Relaxed structures from a DFT study of interstitial H near the interface of GeO2 on Ge(001)

They can include metastable forms and reference structures, such as a clean host or a free molecule. Learned potentials proposed many of the starting structures, and made any amorphous part.

A periodic cell (Ge124H7O63, charge +1), relaxed in HSE06:
194
Lattice="11.3532 0 0 0 11.3532 0 0.4811 -0.3806 28.5721" pbc="T T T"
H 4.335 9.289 0.05
O 5.015 4.879 0.169
O 5.796 0.568 0.554
O 3.149 2.882 0.845
O 8.59 8.248 0.809
H 11.17 5.419 1.021
Ge 7.216 1.338 1.299
Ge 2.013 7.434 1.273
Ge 9.774 9.478 1.338
Ge 1.857 1.534 1.499
Ge 10.177 4.368 1.518
Ge 3.866 9.138 1.479
Ge 4.375 4.145 1.626
Ge 7.47 7.121 1.655
Ge 0.192 8.386 2.672
Ge 3.081 11.134 2.732
Ge 8.596 11.181 2.665
Ge 0.135 2.761 2.787
Ge 2.905 5.67 2.79
Ge 5.942 2.746 2.853
Ge 5.737 8.342 2.859
Ge 8.744 5.595 3.027
Ge 10.048 1.249 4.113
Ge 4.476 1.257 4.181
Ge 1.547 4.182 4.214
Ge 1.51 9.866 4.165
Ge 7.179 9.85 4.18
Ge 7.263 4.173 4.328
Ge 4.397 6.92 4.301
Ge 10.214 7.04 4.279
Ge 3.014 2.721 5.557
Ge 8.701 2.688 5.619
Ge 2.957 8.427 5.6
Ge 8.673 8.453 5.577
Ge 0.106 11.25 5.604
Ge 5.808 5.541 5.724
Ge 0.193 5.578 5.698
Ge 5.848 11.244 5.669
Ge 1.561 1.325 6.982
Ge 10.098 4.133 7.046
Ge 7.27 7.024 7.019
Ge 4.396 9.821 7.035
Ge 7.277 1.305 7.069
Ge 4.394 4.099 7.081
Ge 1.604 6.999 7.084
Ge 10.06 9.839 7.055
Ge 2.972 -0.093 8.409
Ge 8.666 5.58 8.419
Ge 5.84 8.414 8.449
Ge 8.673 -0.105 8.501
Ge 0.176 2.728 8.451
Ge 5.843 2.707 8.475
Ge 3.006 5.56 8.493
Ge 11.492 8.405 8.455
Ge 7.26 4.175 9.845
Ge 1.583 9.831 9.837
Ge 4.387 1.296 9.858
Ge 10.121 1.316 9.889
Ge 1.573 4.136 9.901
Ge 4.448 6.985 9.886
Ge 10.069 6.977 9.869
Ge 7.235 9.828 9.902
Ge 8.7 2.788 11.248
Ge 0.191 -0.13 11.277
Ge 5.771 -0.119 11.287
Ge 3.012 2.717 11.31
Ge 5.845 5.548 11.298
Ge 11.489 5.564 11.284
Ge 3.017 8.436 11.259
Ge 8.659 8.393 11.303
Ge 7.197 1.395 12.571
Ge 1.586 7.007 12.633
Ge 1.621 1.252 12.718
Ge 4.418 4.154 12.738
Ge 10.099 4.158 12.743
Ge 7.231 6.97 12.725
Ge 10.126 9.81 12.685
Ge 4.378 9.832 12.77
Ge 8.622 -0.032 13.883
Ge 5.847 2.72 14.138
Ge 11.566 2.683 14.078
Ge 2.961 5.606 14.082
Ge 5.779 8.366 14.144
Ge 11.584 8.386 14.118
Ge 8.675 5.602 14.154
Ge 2.986 -0.12 14.27
Ge 7.311 9.863 15.304
Ge 10.058 1.25 15.366
Ge 1.622 4.117 15.484
Ge 10.181 6.965 15.549
Ge 4.516 1.263 15.642
Ge 7.255 4.166 15.554
Ge 4.271 7.021 15.613
Ge 1.553 9.771 15.718
Ge 9.171 8.948 16.553
Ge 10.891 10.769 16.714
Ge 8.941 2.885 16.775
Ge 6.023 -0.224 16.892
Ge 3.332 3.033 16.902
Ge 11.345 5.263 16.879
Ge 5.638 5.455 16.87
O 10.085 4.103 17.293
Ge 2.95 8.398 17.271
O 4.495 4.243 17.489
H 6.912 0.628 17.796
H 0.589 5.633 18.215
O 6.385 6.415 18.166
O 8.425 8.814 18.163
O 10.832 0.139 18.345
O 8.457 2.16 18.319
O 2.531 2.47 18.375
Ge 4.703 9.722 18.379
O 2.095 7.415 18.549
O 10.682 7.478 19.331
O 3.974 11.075 19.255
O 6.759 3.907 19.562
O 5.516 8.726 19.603
Ge 6.367 7.211 19.722
Ge 9.207 8.387 19.655
O 1.117 9.7 19.663
Ge 8.255 3.015 19.815
Ge 0.965 7.969 19.775
Ge 11.103 10.764 19.895
Ge 2.625 2.964 20.041
O 9.653 3.976 20.182
O 3.864 4.163 20.265
O 7.963 7.462 20.427
O 1.137 3.75 20.46
O 9.737 9.832 20.492
Ge 5.517 4.412 20.699
Ge 3.986 0.231 20.905
O 5.651 6.135 20.914
O 11.567 0.665 20.974
O 2.904 1.578 21.054
O 8.036 1.913 21.146
Ge 10.978 3.865 21.302
O 5.605 0.69 21.36
O 1.242 7.541 21.445
O 3.511 10.243 21.902
Ge 6.576 1.924 22.101
O 10.912 5.372 22.133
O 5.88 3.526 22.161
Ge 11.288 1.054 22.644
O 10.731 2.697 22.566
O 5.676 8.408 22.575
Ge 0.429 6.714 22.76
Ge 4.429 9.504 23.174
O 10.13 -0.063 23.256
O 3.437 2.849 23.642
O 10.45 7.536 23.596
O 1.321 0.981 23.711
O 6.979 1.546 23.738
O 7.699 6.415 23.694
Ge 6.111 7.167 23.75
O 1.707 6.277 23.874
H 3.904 3.616 23.986
O 4.665 6.145 23.961
O 3.244 8.635 24.114
O 5.043 10.81 24.157
Ge 3.185 6.948 24.536
Ge 6.566 0.121 24.632
Ge 2.118 2.252 24.592
Ge 9.235 6.715 24.578
O 7.932 10.39 24.618
Ge 9.536 -0.27 24.884
O 1.008 3.552 24.901
O 10.034 5.253 25.126
O 6.033 8.217 25.159
O 10.433 9.797 25.631
H 9.526 1.008 25.697
Ge 11.237 4.316 25.97
O 8.729 7.617 26.004
O 2.8 1.557 26.059
O 6.4 0.673 26.286
O 3.071 6.711 26.271
Ge 7.096 8.008 26.501
O 1.683 10.195 26.484
O 10.387 3.016 26.793
O 0.457 7.743 26.948
Ge 11.514 9.451 26.914
Ge 2.659 0.139 27.047
O 0.862 5.106 27.202
O 6.408 6.603 27.27
Ge 1.732 6.629 27.412
O 6.886 9.439 27.483
O 4.19 10.797 27.494
Ge 5.939 10.924 27.537
O 8.087 4.305 27.667
Ge 9.358 3.213 28.202
Ge 6.98 5.432 28.425
O 1.81 0.75 28.464
O 8.637 1.64 28.54
H 3.44 2.7 28.488
O 10.879 9.928 28.473

A periodic cell (Ge124H7O63, net moment 1 μB), relaxed in HSE06:
194
Lattice="11.3532 0 0 0 11.3532 0 0.4811 -0.3806 28.5721" pbc="T T T"
H 2.767 3.13 0.098
H 4.322 9.275 0.054
O 5.024 5.106 0.184
O 5.848 0.535 0.606
O 3.444 2.834 0.714
O 8.628 8.294 0.842
H 11.193 5.36 1.066
Ge 7.238 1.363 1.337
Ge 2.021 7.411 1.298
Ge 9.81 9.523 1.375
Ge 1.129 0.859 1.509
Ge 4.373 4.126 1.493
Ge 3.855 9.127 1.487
Ge 10.17 4.335 1.561
Ge 7.497 7.157 1.656
Ge 0.208 8.386 2.691
Ge 2.989 11.108 2.686
Ge 8.605 11.201 2.706
Ge 0.092 2.68 2.797
Ge 5.923 2.802 2.817
Ge 2.926 5.604 2.751
Ge 5.729 8.334 2.859
Ge 8.731 5.597 3.033
Ge 4.435 1.267 4.089
Ge 10.007 1.264 4.185
Ge 1.535 4.146 4.168
Ge 1.536 9.823 4.205
Ge 7.164 9.846 4.177
Ge 7.251 4.163 4.33
Ge 4.377 6.888 4.28
Ge 10.207 7.036 4.278
Ge 2.999 2.701 5.523
Ge 2.953 8.378 5.622
Ge 8.659 8.446 5.575
Ge 0.098 11.226 5.606
Ge 5.8 11.255 5.62
Ge 8.656 2.684 5.662
Ge 0.187 5.547 5.669
Ge 5.792 5.529 5.716
Ge 1.554 1.312 6.969
Ge 10.086 4.129 7.045
Ge 7.254 7.011 7.011
Ge 4.389 9.811 7.018
Ge 7.224 1.286 7.069
Ge 4.372 4.078 7.063
Ge 1.584 6.959 7.086
Ge 10.049 9.825 7.056
Ge 2.961 -0.108 8.397
Ge 0.168 2.715 8.44
Ge 8.654 5.574 8.416
Ge 5.832 8.41 8.439
Ge 11.477 8.383 8.45
Ge 5.811 2.694 8.476
Ge 2.991 5.532 8.49
Ge 8.649 11.236 8.489
Ge 7.244 4.162 9.833
Ge 1.57 9.815 9.824
Ge 4.365 1.281 9.858
Ge 10.104 1.305 9.872
Ge 1.561 4.116 9.901
Ge 4.434 6.974 9.869
Ge 10.054 6.966 9.87
Ge 7.224 9.814 9.9
Ge 8.687 2.777 11.236
Ge 3.005 8.423 11.248
Ge 5.758 -0.13 11.281
Ge 11.53 -0.142 11.262
Ge 2.996 2.701 11.313
Ge 5.833 5.54 11.286
Ge 11.477 5.55 11.279
Ge 8.648 8.383 11.303
Ge 7.187 1.383 12.562
Ge 1.576 6.995 12.625
Ge 1.603 1.236 12.713
Ge 4.409 4.144 12.729
Ge 10.086 4.145 12.735
Ge 7.218 6.958 12.718
Ge 10.117 9.801 12.679
Ge 4.366 9.819 12.761
Ge 8.613 -0.041 13.876
Ge 5.841 2.712 14.129
Ge 11.553 2.671 14.073
Ge 2.953 5.596 14.075
Ge 8.664 5.589 14.145
Ge 5.768 8.357 14.137
Ge 11.577 8.377 14.11
Ge 2.975 -0.132 14.262
Ge 7.304 9.851 15.298
Ge 10.047 1.24 15.363
Ge 1.614 4.105 15.476
Ge 10.171 6.953 15.535
Ge 4.508 1.254 15.63
Ge 7.249 4.153 15.55
Ge 4.263 7.012 15.607
Ge 1.547 9.761 15.712
Ge 9.164 8.934 16.544
Ge 10.881 10.755 16.704
Ge 8.937 2.877 16.776
Ge 3.327 3.023 16.894
Ge 11.341 5.258 16.866
Ge 5.631 5.445 16.861
Ge 6.02 11.126 16.882
O 10.085 4.095 17.291
Ge 2.952 8.396 17.263
O 4.487 4.236 17.485
H 6.911 0.629 17.781
H 0.584 5.642 18.2
O 6.386 6.406 18.154
O 8.429 8.797 18.159
O 10.809 0.127 18.334
O 8.461 2.161 18.327
O 2.535 2.452 18.368
Ge 4.705 9.719 18.372
O 2.097 7.426 18.551
O 10.692 7.476 19.343
O 3.978 11.063 19.26
O 6.756 3.905 19.561
O 5.527 8.721 19.59
Ge 6.367 7.201 19.711
Ge 9.208 8.374 19.654
O 1.106 9.715 19.668
Ge 8.258 3.023 19.818
Ge 0.973 7.982 19.78
Ge 11.081 10.768 19.89
Ge 2.622 2.947 20.035
O 9.645 4.003 20.179
O 3.865 4.14 20.265
O 1.131 3.74 20.429
O 7.964 7.442 20.418
O 9.723 9.825 20.49
Ge 5.514 4.405 20.701
Ge 3.994 0.227 20.909
O 5.635 6.131 20.896
O 11.519 0.688 20.956
O 2.885 1.555 21.043
O 8.047 1.924 21.153
O 5.61 0.721 21.336
Ge 10.983 3.888 21.287
O 1.278 7.561 21.444
O 3.538 10.242 21.914
Ge 6.587 1.93 22.11
O 10.948 5.402 22.102
O 5.893 3.535 22.168
Ge 11.265 1.083 22.631
O 10.724 2.73 22.554
O 5.695 8.406 22.569
Ge 0.474 6.725 22.76
Ge 4.463 9.509 23.188
O 10.096 -0.012 23.257
O 3.381 2.913 23.572
O 10.498 7.552 23.587
O 1.311 0.998 23.671
O 6.996 1.553 23.744
O 7.74 6.443 23.703
Ge 6.149 7.191 23.769
O 1.758 6.277 23.858
H 3.914 3.606 23.973
O 4.711 6.166 23.995
O 3.278 8.644 24.132
O 5.085 10.834 24.137
Ge 2.119 2.257 24.566
Ge 9.28 6.75 24.582
Ge 3.219 6.956 24.559
Ge 6.591 0.14 24.668
O 7.968 10.42 24.674
Ge 9.572 -0.228 24.912
O 0.995 3.534 24.923
O 10.06 5.28 25.129
O 6.088 8.285 25.14
O 10.545 9.869 25.606
H 9.564 1.05 25.724
O 2.885 1.513 25.948
Ge 11.242 4.323 25.994
O 8.8 7.718 25.967
O 6.412 0.711 26.308
O 3.08 6.713 26.284
Ge 7.162 8.086 26.48
O 1.757 10.208 26.602
O 10.377 3.034 26.808
O 0.482 7.768 26.942
Ge 11.564 9.481 26.933
Ge 2.711 0.216 27.082
O 0.862 5.127 27.213
O 6.516 6.642 27.189
Ge 1.743 6.644 27.438
O 6.926 9.491 27.48
O 4.222 10.817 27.511
Ge 5.96 10.968 27.576
O 8.088 4.308 27.69
Ge 9.359 3.223 28.231
O 1.863 0.99 28.404
Ge 7.032 5.512 28.409
O 10.881 9.957 28.474
O 8.646 1.64 28.551

A periodic cell (Ge124H7O63, charge -1), relaxed in HSE06:
194
Lattice="11.3532 0 0 0 11.3532 0 0.4811 -0.3806 28.5721" pbc="T T T"
O 8.222 1.943 0.051
O 3.596 3.267 0.054
H 4.272 9.323 0.103
H 2.853 2.654 0.229
O 5.005 5.512 0.489
O 5.822 0.535 0.601
O 8.658 8.297 0.888
H 11.146 5.359 1.076
Ge 2.019 7.425 1.329
Ge 0.9 0.614 1.416
Ge 7.204 1.353 1.377
Ge 4.283 4.174 1.377
Ge 9.799 9.59 1.353
Ge 3.827 9.18 1.547
Ge 10.173 4.308 1.619
Ge 7.53 7.182 1.696
Ge 0.159 2.61 2.744
Ge 0.192 8.433 2.674
Ge 2.898 11.177 2.699
Ge 8.58 11.206 2.741
Ge 5.83 2.83 2.759
Ge 2.845 5.556 2.757
Ge 5.713 8.327 2.863
Ge 8.721 5.586 3.066
Ge 4.402 1.261 4.083
Ge 10.009 1.288 4.174
Ge 1.46 4.127 4.189
Ge 1.529 9.827 4.225
Ge 7.139 9.838 4.194
Ge 7.197 4.149 4.305
Ge 4.346 6.856 4.25
Ge 10.197 7.061 4.271
Ge 2.975 2.707 5.519
Ge 8.625 2.682 5.642
Ge 2.935 8.357 5.612
Ge 8.641 8.448 5.583
Ge 11.423 11.225 5.607
Ge 5.787 11.274 5.618
Ge 5.763 5.522 5.708
Ge 0.159 5.567 5.678
Ge 1.532 1.313 6.964
Ge 10.049 4.139 7.032
Ge 7.23 7.006 7.004
Ge 4.37 9.812 6.999
Ge 7.213 1.285 7.072
Ge 4.347 4.075 7.064
Ge 1.569 6.959 7.096
Ge 10.03 9.829 7.062
Ge 2.941 -0.111 8.387
Ge 0.143 2.722 8.425
Ge 8.627 5.575 8.416
Ge 5.811 8.414 8.428
Ge 8.635 -0.114 8.494
Ge 5.795 2.696 8.472
Ge 2.976 5.531 8.494
Ge 11.462 8.388 8.451
Ge 4.348 1.278 9.848
Ge 7.224 4.162 9.835
Ge 1.556 9.818 9.824
Ge 10.091 1.31 9.869
Ge 1.54 4.115 9.895
Ge 4.419 6.978 9.865
Ge 10.037 6.966 9.864
Ge 7.206 9.813 9.894
Ge 8.674 2.78 11.233
Ge 2.992 8.425 11.246
Ge 5.741 -0.13 11.274
Ge 11.519 -0.134 11.26
Ge 2.98 2.699 11.304
Ge 5.817 5.545 11.284
Ge 11.461 5.551 11.273
Ge 8.633 8.384 11.297
Ge 7.173 1.382 12.553
Ge 1.563 6.994 12.62
Ge 1.594 1.239 12.712
Ge 4.393 4.144 12.722
Ge 10.074 4.147 12.732
Ge 7.206 6.96 12.715
Ge 10.104 9.804 12.67
Ge 4.354 9.82 12.757
Ge 8.598 -0.041 13.869
Ge 5.83 2.713 14.12
Ge 11.545 2.676 14.07
Ge 2.941 5.595 14.074
Ge 8.652 5.591 14.14
Ge 5.758 8.36 14.133
Ge 11.567 8.379 14.102
Ge 2.967 -0.129 14.258
Ge 10.038 1.24 15.35
Ge 7.293 9.852 15.297
Ge 1.608 4.104 15.479
Ge 7.239 4.152 15.543
Ge 10.162 6.954 15.526
Ge 4.503 1.254 15.623
Ge 4.257 7.013 15.602
Ge 1.541 9.761 15.704
Ge 9.157 8.933 16.537
Ge 10.872 10.753 16.686
Ge 8.93 2.876 16.764
Ge 6.013 -0.224 16.883
Ge 3.328 3.02 16.891
Ge 11.332 5.262 16.86
Ge 5.626 5.447 16.858
O 10.076 4.097 17.279
Ge 2.951 8.401 17.256
O 4.48 4.24 17.485
H 6.904 0.632 17.783
H 0.563 5.65 18.198
O 6.387 6.405 18.152
O 8.431 8.8 18.158
O 10.79 0.129 18.314
O 8.463 2.165 18.321
O 2.565 2.426 18.372
Ge 4.704 9.719 18.377
O 2.095 7.436 18.547
O 3.975 11.05 19.28
O 10.698 7.486 19.353
O 6.764 3.908 19.565
O 5.527 8.714 19.59
Ge 6.369 7.195 19.711
Ge 9.21 8.38 19.653
O 1.101 9.733 19.657
Ge 8.27 3.033 19.81
Ge 0.98 8.001 19.779
Ge 11.072 10.783 19.873
Ge 2.639 2.935 20.034
O 9.652 4.028 20.158
O 3.878 4.132 20.272
O 1.142 3.733 20.389
O 7.968 7.442 20.413
O 9.72 9.836 20.483
Ge 5.525 4.398 20.713
Ge 4.013 0.223 20.927
O 11.507 0.722 20.915
O 5.639 6.125 20.897
O 2.905 1.555 21.058
O 8.072 1.932 21.143
O 5.636 0.729 21.316
Ge 11.001 3.912 21.254
O 1.311 7.592 21.439
O 3.568 10.242 21.939
Ge 6.619 1.921 22.111
O 10.994 5.43 22.055
O 5.912 3.522 22.174
O 10.732 2.766 22.524
Ge 11.261 1.115 22.594
O 5.721 8.399 22.594
Ge 0.522 6.734 22.752
O 10.069 0.044 23.21
Ge 4.497 9.51 23.214
O 1.314 1.007 23.61
O 3.341 2.958 23.631
O 10.543 7.55 23.575
O 7.053 1.535 23.734
O 7.778 6.463 23.723
O 1.811 6.272 23.833
Ge 6.186 7.205 23.812
O 4.751 6.179 24.037
H 3.91 3.575 24.098
O 5.155 10.846 24.116
O 3.314 8.651 24.168
Ge 2.088 2.228 24.589
Ge 9.328 6.769 24.588
Ge 3.247 6.957 24.588
Ge 6.669 0.118 24.667
O 8.042 10.388 24.658
Ge 9.641 -0.239 24.884
O 0.916 3.45 24.976
O 10.068 5.289 25.146
O 6.145 8.31 25.172
O 10.761 9.918 25.459
H 9.613 1.013 25.738
O 2.85 1.384 25.896
O 8.89 7.806 25.936
Ge 11.213 4.31 26.046
O 6.545 0.678 26.311
O 3.079 6.699 26.301
Ge 7.247 8.09 26.494
O 10.28 3.072 26.851
O 0.477 7.741 26.914
Ge 11.541 9.45 26.926
O 1.776 10.155 26.899
Ge 2.784 0.187 27.142
O 6.687 6.566 27.096
O 0.859 5.119 27.228
O 4.32 10.739 27.339
Ge 1.742 6.637 27.466
O 6.998 9.46 27.53
Ge 6.03 10.941 27.566
O 7.881 4.12 27.885
Ge 9.311 3.191 28.321
O 10.607 9.914 28.319
O 2.215 1.043 28.547
Ge 7.072 5.561 28.47

A periodic cell (Ge124H7O63, charge -1), relaxed in HSE06:
194
Lattice="11.3532 0 0 0 11.3532 0 0.4811 -0.3806 28.5721" pbc="T T T"
O 8.098 2.062 0.014
O 1.412 1.017 0.074
O 5.06 4.846 0.286
H 4.428 9.469 0.32
O 5.891 0.411 0.525
H 11.188 5.424 0.926
O 8.67 8.281 0.888
O 3.18 2.909 0.968
Ge 7.195 1.314 1.34
Ge 2.162 7.479 1.335
Ge 9.889 9.488 1.415
Ge 10.238 4.381 1.534
Ge 2.045 1.686 1.577
Ge 4.285 4.106 1.692
Ge 7.506 7.188 1.71
Ge 3.912 9.224 1.732
Ge 8.675 11.219 2.707
Ge 0.243 2.813 2.829
Ge 0.341 8.408 2.76
Ge 5.936 2.775 2.889
Ge 2.998 5.762 2.925
Ge 3.124 11.251 2.875
Ge 8.808 5.642 3.041
Ge 5.838 8.422 2.987
Ge 10.121 1.321 4.148
Ge 4.537 1.315 4.3
Ge 7.329 4.185 4.332
Ge 1.624 4.254 4.287
Ge 10.275 7.099 4.318
Ge 1.554 9.945 4.259
Ge 7.286 9.91 4.274
Ge 4.517 6.947 4.404
Ge 3.066 2.782 5.64
Ge 3.027 8.473 5.636
Ge 5.918 -0.063 5.748
Ge 0.159 -0.021 5.676
Ge 8.763 2.735 5.654
Ge 0.241 5.629 5.749
Ge 8.751 8.494 5.651
Ge 5.927 5.568 5.788
Ge 1.613 1.39 7.057
Ge 7.343 1.361 7.122
Ge 4.462 4.16 7.135
Ge 10.146 4.183 7.09
Ge 1.661 7.057 7.121
Ge 7.347 7.064 7.089
Ge 4.447 9.859 7.086
Ge 10.125 9.9 7.113
Ge 3.019 -0.053 8.455
Ge 0.218 2.787 8.505
Ge 5.895 2.754 8.522
Ge 3.059 5.618 8.532
Ge 8.73 5.624 8.48
Ge 5.883 8.447 8.494
Ge 0.201 8.459 8.499
Ge 8.723 -0.055 8.553
Ge 4.432 1.339 9.89
Ge 10.163 1.368 9.937
Ge 1.615 4.199 9.935
Ge 7.301 4.226 9.889
Ge 4.485 7.034 9.938
Ge 10.13 7.026 9.909
Ge 1.63 9.879 9.887
Ge 7.272 9.872 9.933
Ge 0.227 -0.086 11.319
Ge 5.803 -0.081 11.318
Ge 3.042 2.76 11.323
Ge 8.736 2.84 11.288
Ge 5.876 5.586 11.341
Ge 11.537 5.618 11.33
Ge 8.695 8.432 11.319
Ge 3.048 8.477 11.31
Ge 7.221 1.443 12.588
Ge 1.656 1.306 12.741
Ge 7.272 7.015 12.746
Ge 1.613 7.057 12.69
Ge 10.146 9.844 12.705
Ge 4.427 4.188 12.759
Ge 10.134 4.213 12.778
Ge 4.405 9.877 12.802
Ge 8.643 0.008 13.884
Ge 0.247 2.733 14.102
Ge 5.844 2.745 14.145
Ge 2.976 5.631 14.121
Ge 8.708 5.656 14.187
Ge 5.809 8.403 14.155
Ge 11.583 8.426 14.159
Ge 3.006 -0.073 14.29
Ge 7.32 9.919 15.304
Ge 10.085 1.285 15.355
Ge 1.628 4.159 15.541
Ge 7.243 4.208 15.523
Ge 10.19 7.015 15.62
Ge 4.303 7.054 15.616
Ge 4.529 1.291 15.671
Ge 1.549 9.836 15.724
Ge 9.166 9.024 16.569
Ge 8.897 2.894 16.707
Ge 10.898 10.837 16.753
Ge 3.346 3.057 16.928
Ge 11.318 5.27 16.942
Ge 5.652 5.477 16.878
Ge 6.002 11.12 16.919
O 10 4.141 17.246
Ge 2.927 8.41 17.213
O 4.519 4.263 17.505
H 6.859 0.586 17.875
O 8.351 2.102 18.202
O 6.434 6.371 18.203
O 8.333 8.969 18.153
H 0.503 5.513 18.336
O 10.825 0.227 18.387
O 2.57 2.489 18.418
O 2.014 7.378 18.416
Ge 4.658 9.692 18.367
O 10.572 7.555 19.104
O 3.93 11.028 19.27
O 1.094 9.687 19.503
O 6.884 3.91 19.621
Ge 0.861 7.964 19.599
Ge 9.149 8.472 19.601
O 5.436 8.657 19.586
Ge 6.362 7.193 19.738
Ge 8.295 2.871 19.752
Ge 11.135 10.775 19.894
O 9.844 3.598 19.99
Ge 2.72 2.968 20.084
O 3.982 4.148 20.263
O 7.953 7.527 20.412
O 9.765 9.845 20.492
O 1.26 3.747 20.585
Ge 5.623 4.356 20.758
Ge 4 0.19 20.917
O 5.743 6.089 20.967
O 11.677 0.563 21.056
O 3.004 1.592 21.096
O 8.068 1.77 21.08
O 5.65 0.573 21.325
Ge 11.016 3.703 21.259
O 1 7.566 21.282
O 10.721 5.293 21.855
O 3.447 10.274 21.951
Ge 6.638 1.782 22.083
O 5.949 3.39 22.174
O 5.586 8.401 22.439
Ge 11.592 6.612 22.538
O 10.743 2.59 22.569
Ge 11.349 0.957 22.725
Ge 4.377 9.453 23.168
O 7.532 6.295 23.333
O 10.249 -0.206 23.36
O 1.617 6.117 23.462
Ge 5.971 7.04 23.486
O 10.295 7.328 23.492
O 4.532 6.01 23.584
O 1.402 0.977 23.744
O 7.074 1.356 23.693
O 3.342 2.986 23.732
O 3.151 8.507 23.974
H 3.918 3.603 24.191
Ge 3.059 6.776 24.191
O 5.103 10.677 24.173
Ge 9.001 6.448 24.326
Ge 6.657 -0.047 24.635
O 9.491 4.777 24.583
O 8.006 10.192 24.587
Ge 2.073 2.283 24.685
O 0.855 3.504 24.934
O 5.867 7.937 24.999
Ge 9.639 10.776 24.97
Ge 10.784 4.213 25.63
O 10.507 9.431 25.676
O 8.531 7.329 25.771
H 9.627 0.648 25.866
O 2.864 6.353 25.854
O 2.782 1.66 26.15
O 6.501 0.553 26.262
O 11.286 5.752 26.264
Ge 6.941 7.818 26.351
O 1.536 10.491 26.41
O 10.246 3.005 26.765
Ge 1.471 6.288 26.917
Ge 11.641 9.424 27.004
Ge 2.665 0.232 27.143
O 6.293 6.52 27.292
O 6.804 9.303 27.263
O 1.04 7.91 27.392
O 4.195 10.771 27.38
Ge 5.94 10.823 27.512
O 8.124 4.406 27.753
H 1.887 5.33 28.002
Ge 9.33 3.238 28.261
Ge 6.943 5.463 28.524
O 10.849 9.925 28.477
